At the r2SCAN+U level, CuFe2O2F4 (P42/mnm) shows a formation energy per atom of -2.01 eV per atom.

According to r2SCANh, KSrTiRuO6 (F-43m) has a formation energy per atom of -2.44 eV per atom.

According to DFT (r2SCAN), Zr6N7 (Cmcm) has a formation energy per atom of -1.86 eV per atom.

At the DFT (r2SCAN) level, Al2Si2O7 (#12) shows a formation energy per atom of -3.08 eV per atom. In experiments on Al2Si2O7 (metakaolinite), the formation enthalpy is -3341 kJ/mol (298 K).

At the r2SCAN+rVV10 level, NaSc2O2(PO4) (#14) (ISPIN = 1) shows a formation energy per atom of -3.21 eV per atom.

At the DFT (r2SCAN) level, YV5Co3 (#25) shows a formation energy per atom of -0.08 eV per atom.

At the DFT (r2SCAN) level, TiTa3Mn8 (#156) shows a formation energy per atom of -0.07 eV per atom.

According to r2SCAN+rVV10, In2Sn2S5 (#11) has a formation energy per atom of -0.65 eV per atom.

At the DFT (r2SCAN) level, Zr4TaB2 (C2/m) shows a formation energy per atom of -0.43 eV per atom.

According to DFT (r2SCAN), Mn2CoGa (#44) has a formation energy per atom of -0.24 eV per atom.

According to DFT (r2SCAN), Al3OF7 (#31) has a formation energy per atom of -3.71 eV per atom.

According to r2SCAN+U, Nb2VO5 (#1) has a formation energy per atom of -2.66 eV per atom.